DFT results

[PBE] trigonal AlCoCu2 [No. 164], +1.5% uniaxial strain along [0001]: avg. transverse strain ε_T = -0.320 %
[PBE] tetragonal BiCuOSe [No. 129], +1.6% uniaxial strain along [100] (remark: doubtful): avg. transverse strain ε_T = -0.550 %
[PBE] rhombohedral Li2NbO6Ta [No. 148], +4.5% uniaxial strain along [0001]: avg. transverse strain ε_T = -1.330 %
[r2SCAN+rVV10] trigonal Hf2SSe5Zr [No. 156], -0.5% uniaxial strain along [0001]: avg. transverse strain ε_T = 0.031 %